DFT results

[r2SCAN+rVV10] N-covered Ir(111) at a coverage of 15.7 N atoms/nm², starting from the clean surface, 0.76 nm² supercell (remark: a rebuilt layer, which a real surface needn't reach; from a provisional projection): ICOHP(N-Ir), mean for added N bonded to 3 Ir = -5.16 eV, mean ICOBI per N–Ir bond, added N with 3 Ir neighbors = 0.71